crystal & symmetry & method & energy relative to the I-43m structure [meV/atom] \\
\hline
chlorine & C2/m & PET-OMAD-S+D3(BJ) (machine-learned potential) & -109.3 \\